First-principles data

r²SCAN predicts that Ag3SF (space group R3) (remark: doubtful) has a static dielectric constant ε_0 of 12.1.

GGA-PBEsol gives HgZnTe2 (space group R3m) a volume of 31.2 A^3/atom.

GGA-PBEsol predicts that antiperovskite Sr3SnO (space group Pm-3m) has a volume of 26.4 A^3/atom.

PBEsol+DMFT predicts that HfZrTiN3 (space group P3m1) has a largest local d moment surviving at long times in the paramagnet of 0.114 Bohr magnetons, an instantaneous d-shell moment (maximum over sites) of 1.431 Bohr magnetons and a quasiparticle mass renormalisation of 1.104.

r²SCAN gives Mg3Hg3Se5Te (space group P3m1) an enthalpy of formation of -0.81 eV per atom.

HSE predicts that In5N4Sb (space group R3m) has a volume of 18.5 A^3/atom.

GGA-PBEsol gives alpha-VIr (space group Cmmm) an average v_F of 2.810 10⁵ m/s.

rev-vdW-DF2 gives MgCu2Zn3 (space group P6/mmm) a density of states N(E) averaged over approximately E_F ± 0.2 eV of 0.277 states/eV per atom.

HSE predicts that VPt5 (space group P4/mmm) (remark: without LO-TO splitting) has a highest phonon wavenumber at q = 0 (without LO–TO splitting) of 288 cm-1.

PET-OMAD-S (machine-learned potential) predicts that Hg2CdTe3 (space group Imm2) has a volume of 34.5 A^3/atom.

GGA-PBEsol gives GaAl3N3As (space group Pm) (+0.8% uniaxial strain along [100]) a density of states N(E) averaged over approximately E_F ± 0.2 eV of 0.076 states/eV per atom, a strain-induced change in total energy of 0.588 meV/atom and a tension-positive uniaxial stress of 1.822 GPa.

LDA predicts that CdSnSe (space group P3m1) has a volume of 24.4 A^3/atom.

r²SCAN gives La2SrIn (space group P4/mmm) (remark: doubtful) a density of states N(E) averaged over approximately E_F ± 0.2 eV of 1.396 states/eV per atom.

PBEsol+DMFT predicts that L12 TiCo3 (-1.2% biaxial strain in the (111) plane) has a largest local d moment surviving at long times in the paramagnet of 0.336 Bohr magnetons, an instantaneous d-shell moment (maximum over sites) of 1.616 Bohr magnetons and a quasiparticle mass renormalisation of 1.639.

GW (G0W0 from HSE06) gives calcium selenate (CaSeO4) (space group I4_1/amd) a computed band gap of 7.62 eV.

M11 gives Ca2BiTaO6 (space group R-3) a computed band gap of 8.59 eV.